Calculated properties

[r²SCAN+rVV10 with HSE06 band edges] cubic ZnS (110)/cubic RuS2 (100) heterojunction: valence-band offset (ZnS minus RuS2) = -0.413 eV, conduction-band offset (ZnS minus RuS2) = 1.24 eV
[r²SCAN+rVV10] bcc Cs (110) covered by cubic LaZn (110): W_sep = 0.560 J/m², minimum atom–atom distance between film and substrate = 3.62 Å, work function difference (LaZn minus Cs) = 1.04 eV
[r²SCAN+rVV10 with HSE06 band edges] bcc Cr (111) contact to hexagonal CdS (0001)A (remark: this method failed a lab check: a barrier's change between two metals on one substrate): E_c − E_F at the interface = -0.243 eV, E_F − E_v at the interface = 2.43 eV
[r²SCAN+rVV10] monoclinic MgGeO3 (010) covered by 3C-Ag (110), fit 2 (remark: this method failed a lab check: work of separation): W_sep = 0.755 J/m²
[r²SCAN+rVV10] Rh (111) coating on baddeleyite-structured ZrO2 (111) (remark: this method failed a lab check: a work of adhesion's change between two substrates): W_sep = 1.47 J/m², W_adh (upper limit 2 × metal surface energy) = 1.47 J/m², wetting angle = 117 deg
[r²SCAN+rVV10 with HSE06 band edges] Fm-3m PrN(100) on Fd-3m La2Zr2O7(110) (remark: 4f levels left out): valence-band offset (PrN minus La2Zr2O7) = 2.72 eV, conduction-band offset (PrN minus La2Zr2O7) = -2.41 eV
[r²SCAN+rVV10] δ-TaNi3 (001) covered by hexagonal YCu5 (10-10): W_sep = 3.80 J/m², minimum atom–atom distance between film and substrate = 2.40 Å, work function difference (YCu5 minus TaNi3) = -1.55 eV
[HSE06 + spin-orbit coupling] InAsP (6.25% P)/InGaAs (18.75% In) heterojunction, (001) orientation, at the in-plane lattice constant of InAs0.25P0.75: conduction-band offset (In0.1875Ga0.8125As minus InAs0.9375P0.0625) = 0.185 eV, valence-band offset (InAs0.9375P0.0625 minus In0.1875Ga0.8125As) = -0.0690 eV, calculated E_g(InAs0.9375P0.0625) = 0.381 eV, calculated E_g(In0.1875Ga0.8125As) = 0.498 eV